Calculated properties

crystal  symmetry  functional  result
Pt3In2  P63/mmc  r2SCAN  formation energy -0.58 eV/atom
Cs2KCo(CN)6  P21/c  r2SCAN  mean Bader basin volume (Cs) 40.1 Å³; mean Bader basin volume (K) 21.0 Å³; mean Bader basin volume (Co) 7.7 Å³; mean Bader basin volume (C) 10.6 Å³; mean Bader basin volume (N) 24.6 Å³
CaY2Ag2  P4/mbm  r2SCAN  mean interband ε2 from 800 to 2500 nm 38
Th2RhB10  Pbam  r2SCAN  absorption of a small sphere in water (400 to 700 nm) 16 μm²/μm³; absorption of a small sphere in water (700 to 1350 nm) 7.7 μm²/μm³